When InSc3O6 in Cm is calculated with PBE, the mean electron effective mass is 0.70 m_e.